Simulation summary

compound  space group  case  method  remark  result
SiHCH3* -> SiCH3* + H* on PtSi(011) with Si termination, in the b < a < c setting  -  -  optB88-vdW//rev-vdW-DF2  the same calculation in rev-vdW-DF2 missed its lab check  activation energy (E_a) relative to the adsorbed reactant state 0.44 eV
Co  Fm-3m, cubic  migration of the N interstitial, ferromagnetic, under 1 bar each of NH3 and H2, as if the solution stayed dilute and no compound formed  r2SCAN + harmonic transition-state theory on rescaled RPBE geometries and vibrations  the same calculation in RPBE missed its lab check on diffusivities; this functional tends to overestimate metals' moments  log10 permeability in atoms/(m·s) at 100 °C -21.4; log10 permeability in atoms/(m·s) at 400 °C -1.2; log10 permeability in atoms/(m·s) at 800 °C 8.4
adsorbed CH3CN on Si-terminated CoSi2(111)  -  -  detailed balance with unit sticking on optB88-vdW//rev-vdW-DF2  the same calculation in rev-vdW-DF2 missed its lab check on binding energies  log₁₀ of the desorption rate coefficient in s⁻¹ at 200 °C 5.3; log₁₀ of the desorption rate coefficient in s⁻¹ at 300 °C 7.3; log₁₀ of the desorption rate coefficient in s⁻¹ at 400 °C 8.8
bare (111) face of copper  -  tetrakis(dimethylamido)hafnium adsorbed on a full inhibitor layer of trichloro(propyl)silane (bound by Si(nPr)Cl3 → SiC3H7Cl2* + Cl*; 2.0 per nm²), 1.48 nm² cell  optB88-vdW//r2SCAN+rVV10  not checked against measurements  molecular ΔE_ads (negative for binding) -0.93 eV
(2×2)-O/Ru(0001) (0.25 ML, hcp hollow)  -  surface Ru atom (bonded to 9 Ru, and to P of the adsorbate; 1.2 Å below the adsorbate-free surface's top heavy atom; one of 2 alike) beside reacted PCl3 (split into ClP (on O and Ru) and 2 × Cl (on Ru)), coverage 0.99 per nm²  r2SCAN+rVV10  other products may be lower  shortest Ru-Ru bond distance 2.60 Å; longest Ru–Ru bond 2.77 Å; Ru–P bond length to the adsorbate 2.29 Å
the gas-phase dissociative electron attachment e⁻ + RuCp(CO) → Ru(CO)⁻ + Cp  -  -  CCSD(T)//ωB97X-D3(BJ)  not checked against measurements; some of this molecule's thresholds have a large triples correction; spin-contaminated  E_th (thermochemical, 0 K) 2.50 eV
single gas-phase pair of neutral He and Tc atoms  -  lowest electronic state found, relative to the separate atoms  scalar-relativistic ωB97M-V  not checked against measurements  interaction potential at an internuclear distance of 0.07 Å 10160.5 eV; interaction potential at an internuclear distance of 0.1 Å 5924.7 eV; interaction potential at an internuclear distance of 0.125 Å 4096.1 eV; interaction potential at an internuclear distance of 0.15 Å 2967.0 eV; interaction potential at an internuclear distance of 0.2 Å 1732.7 eV; interaction potential at an internuclear distance of 0.25 Å 1125.3 eV
a-Si3N4 surface bearing 4.3 NH2 groups and 4.3 NH groups per nm²  -  reaction butanal → C4H8O* (in which the surface's Si-N bond parts), 1.16 nm² cell  r2SCAN+rVV10  its edge-sharing tetrahedra may be unusually reactive; one patch of a glass that a learned potential made; the slab has a lower form  length of the new O-Si bond in the product 1.67 Å; length of the new C-N bond in the product 1.43 Å